cerium-doped HfO2, antipolar orthorhombic phase (Pbca), dopant concentration 12.5% of cation sites, in-plane cell vectors of the polar phase's (001) plane scaled by +2% biaxial strain, own orientation of lowest energy, one special quasi-random Hf28Ce4O64 cell by r2SCAN+rVV10 → effective coordination number of Ce 6.8, average length of bonds to Ce 2.280 angstrom, effective coordination number of Hf 6.8, average length of bonds to Hf 2.152 angstrom, effective coordination number of O 3.4, average length of bonds to O 2.162 angstrom